Computed values

monoclinic HfO₂ [P2₁/c], barium atom occupying a hafnium lattice site paired with a titanium atom occupying a hafnium lattice site, charge -3, spin 1/2, about C1 symmetry, nucleus: Hf with 7 O at 2.06 to 2.21 Å, 3.2 Å from the atom with the most spin | r2SCAN on HSE06 geometries (remark: hardly checked against measurements for such a metal; the isotropic part lacks core polarization) | isotropic component of the ¹⁷⁷Hf hyperfine tensor: 17.2 MHz | ¹⁷⁷Hf dipolar HFC A_dip (A∥ = A_iso + 2A_dip): 0.26 MHz